Calculated properties

CH3C(CH2)NH2 adsorbed on Cu(111)
functional: rev-vdW-DF2
shortest bond from adsorbate C to surface Cu: 2.22 Å
longest C-C bond length within the adsorbate: 1.50 Å
C-N bond length within the adsorbate: 1.35 Å